| crystal | space group | system | functional | remark | ionisation energy [eV] |
|---|---|---|---|---|---|
| BiSb₃SeTe₅ | Cm | two-dimensional crystal, 1 layer | HSE06@PBE | doubtful | 5.16 |
| (112̄0)-oriented B₃P₂As surface | P3m1 | 9.8 Å film | SCAN | - | 5.64 |
| MgHg4STe4 | I-4m2 | (100) surface, 4.5 Å film | DFT-HSE06 | - | 5.64 |
| Na₂TlAs (sodium thallium arsenide) | P2₁/m | (010)-oriented surface, 4.5 Å film | DFT-r2SCAN | - | 2.85 |
| Ba3Zn2P4 | C2/m | (010) surface, 6.5 Å film | r²SCAN+D3(BJ)-ATM | doubtful: the cells may differ in a second way, such as a distortion that only some of them made, so their differences needn't come from the stated change | 2.83 |
| In₂AlP₃ (indium aluminum phosphide) | Cmc2₁ | (110)-oriented surface, 11.9 Å film | DFT-PBEsol | - | 5.42 |
| HfSe₂ (hafnium selenide) | - | Te incorporated on the Se sublattice (Te_Se) in a sheet, 1 in 32 | DFT-PBEsol | - | 5.40 |
| Rb₂AgVSe₄ (rubidium silver vanadium selenide) | Fddd | (100)-oriented surface, 7.4 Å film | DFT-r2SCAN | - | 4.07 |
| (100)-oriented Ag₂AlBO₄ surface | I4̄ | 9.6 Å film | DFT-r2SCAN | - | 5.49 |
| CdSn₄Te₅ (cadmium tin telluride) | I4 | (110)-oriented surface, 20.9 Å film | TASK | - | 4.21 |
| In₂SSe₂ | C2/m | two-dimensional crystal, 1 layer | TM | - | 6.22 |
| KCuSe (potassium copper selenide) | P6₃/mmc | (112̄0)-oriented surface, 8.2 Å film | r²SCAN+rVV10 | - | 3.96 |
| Ba2SnBi2 | Cmc21 | (100) surface, 9.4 Å film | DFT-r2SCAN | - | 3.04 |
| Ga3Al2SbN3As3 | P31m | (10-10) surface, 5.1 Å film | HSEsol | - | 4.83 |
| LaI₃ (lanthanum iodide) | Cmcm | two-dimensional crystal, 3 layers | optB86b-vdW | - | 6.03 |
| Hf₂PtSe₄Te₂ | - | neutral Pt-on-Se antisite (Pt_Se) (site 3 of 4) in a sheet, 27-atom cell | HISS | doubtful | 5.47 |
| HBiSe₂O₆ | Cmc2₁ | two-dimensional crystal, 1 layer | rVV10 | doubtful | 6.53 |
| (112̄0)-oriented 3R-ScCuO₂ surface | - | 8.0 Å film | DFT-PBEsol | - | 4.18 |
| BiInO₃ (bismuth indium oxide) | R3c | (112̄0)-oriented surface, 11.7 Å film | DFT (LDA) | - | 6.46 |
| (101)-oriented Ge surface | P4₂/mnm | 9.7 Å film, hydrogen-capped | DFT-PBEsol | - | 5.03 |
| LuYO4 | Cm | (010) surface, 3.6 Å film | HSEsol+SOC | - | 5.71 |
| MnHfF6 | R-3 | (10-10) surface, 8.3 Å film | DFT-PBEsol | - | 6.03 |
| PbGe2Br6 | - | neutral Br vacancy (next to 3 Ge) in a sheet, 27-atom cell | DFT-HSE06 | - | 5.01 |
| CsTlF₂ (cesium thallium fluoride) | C2/m | (010)-oriented surface, 8.3 Å film | r²SCAN+D4 | - | 5.43 |